First-principles data

[r2SCAN molecular dynamics] Si0.5Ge0.5(100)-(2×1), with one H on each dimer atom, then modified (added O: 13.1 per nm²), recoil ejection of H from the surface, kick along the outward normal to the H atom, which has 1 H-O bond to the surface and is outermost, 1.22 nm² cell at 0 K (remark: not checked against measurements): estimated residual outward kinetic energy of H after escape, for a recoil energy of 6.822 eV = 0.04 eV, estimated residual outward kinetic energy of H after escape, for a recoil energy of 7.609 eV = 1.24 eV
[r2SCAN molecular dynamics] Ge(100)-(2×1):H with one H per dimer Ge atom, recoil ejection of H from the surface, PKA: outermost H, H-Ge bonds to the surface: 1, polar angle 50° from the outward normal, random unblocked azimuth, 1.28 nm² cell, 0 K (remark: not checked against measurements): estimated residual outward kinetic energy of H after escape, for a recoil energy of 3.892 eV = 0.04 eV, estimated residual outward kinetic energy of H after escape, for a recoil energy of 5.302 eV = 0.54 eV, estimated residual outward kinetic energy of H after escape, for a recoil energy of 7.343 eV = 1.27 eV
[r2SCAN molecular dynamics] AlN(10-10), with one NH2 on each top Al and one H on each top N, recoil ejection of H from the surface, kick along the outward normal to the H atom, which has 1 H-N bond to the surface and is outermost, 0.93 nm² cell at 0 K (remark: not checked against measurements): estimated residual outward kinetic energy of H after escape, for a recoil energy of 5.518 eV = 0.18 eV, estimated residual outward kinetic energy of H after escape, for a recoil energy of 7.279 eV = 2.06 eV